Simulation summary

Sn2CuZnO6 [No. 146] was studied in MACE-MPA-0 (machine-learned potential), where its shear modulus (Hill average) equals 48.15 GPa, its Young's modulus (Hill average) equals 132.0 GPa, its elastic constant C11 equals 259.3 GPa, its elastic constant C12 equals 153.3 GPa, its elastic constant C13 equals 120.5 GPa and its elastic constant C33 equals 232.7 GPa.
Within PBEsol, HgPt2Sc [No. 123] (remark: doubtful: differences from other cells or methods may come from unequal k-meshes, smearings or other settings) is found to have a shear modulus (Hill average) of 47.85 GPa, a Young's modulus (Hill average) of 131.4 GPa, an elastic constant C11 of 212.9 GPa, an elastic constant C12 of 153.0 GPa, an elastic constant C13 of 141.8 GPa and an elastic constant C33 of 250.2 GPa.
Ir3PuB2 [No. 191] (under biaxial strain of +2.4% in the (0001) plane) was studied in r2SCAN+SOC, where its density of states within about 0.2 eV of the Fermi level equals 0.537 states/eV per atom, its largest spin moment on one atom equals 5.178 μB and its largest orbital moment on one atom, in size equals 1.524 μB.
In4Sb3PS4 [No. 8] was studied in PET-OMAD-S (machine-learned potential), where its energy of formation equals -0.31 eV per atom.